DFT results

Calculations on Mn5Fe2Ni3 [P4/mmm] with HSE (remark: doubtful: it includes the strain energy of another functional's geometry) yield a formation energy of 0.09 eV/atom.
Calculations on C2N4O4S3 [C2/c] with PBE0 yield a calculated band gap of 3.50 eV.